DFT results

At the rev-vdW-DF2 level, Pb2HgS2Br2 in C2/m shows a ΘD (elastic) of 131.3 K.
At the GGA-PBEsol level, orthorhombic InBiO₃ in Pnma, orthorhombic shows a ΘD (elastic) of 348.1 K.
According to HSE, triclinic CuNaI₆ in P1̄, triclinic has a ΘD (elastic) of 81.45 K.
According to PET-OMAD-S (machine-learned potential), SnGe4C in Cm has a ΘD (elastic) of 318.3 K.
At the GGA-PBEsol level, LiAlSe2 in I-42d shows a ΘD (elastic) of 258.8 K.
According to HSE03, WNi3 in Pmmn has a ΘD (elastic) of 423.9 K.
According to PET-OMAD-S (machine-learned potential), monoclinic ordered InAs₀.₁₂₅P₀.₃₇₅Sb₀.₅ in C2, monoclinic has a ΘD (elastic) of 220.8 K.
According to optB88-vdW, hexagonal ZnRbP in P6̄m2, hexagonal has a ΘD (elastic) of 319.6 K.
According to r²SCAN, NbMn2Ga in Fm-3m (on the lattice of MoMn2Ga) has a ΘD (elastic) of 383.8 K.
According to PET-OMat-S (machine-learned potential), trigonal Al₂GaAs₃ in P3m1, trigonal has a ΘD (elastic) of 358.8 K.
According to r²SCAN, orthorhombic Mo₅Hf in Cmmm, orthorhombic has a ΘD (elastic) of 401.8 K.
At the MACE-MPA-0 (machine-learned potential) level, tetragonal Co₆FeW in P4/mmm, tetragonal (remark: not the ground state) shows a ΘD (elastic) of 449.2 K.